DFT results

r2SCAN gives Sn2Sr4N (I41/amd) a site moments (Sn) of 0.08 μB. r2SCAN+U predicts that V2CoCuO7 (P1) has a site moments (Cu) of -0.65 μB and a site moments (Co) of 2.54 μB.